α-quartz silicon(IV) oxide (P3₁21) | DFT-PBEsol | energy relative to the P6222 structure -5.44 meV/atom